Computed values

| crystal | symmetry | case | theory | calculated bandgap energy [eV] |
|---|---|---|---|---|
| SnGe3Pb6 | I-4m2 | +3% biaxial strain in the (001) plane, other dimensions held | DFT-PBEsol | 0.00 |